Simulation summary

half-Heusler DyPtBi was studied in TPSS, where its calculated bandgap equals 0.00 eV. A sheet of WMo3SeTe7 was studied in DFT (PBEsol), where its DOS within ~0.2 eV of EF equals 0.283 states/eV per atom. Within DFT (PBE), CrFeNi2 (space group Pmmm) is found to have a net spin moment of 0.00 μB/atom. ZrMoSTe3 (space group P3m1) was studied in rev-vdW-DF2, where its ΔEf equals -0.70 eV/atom.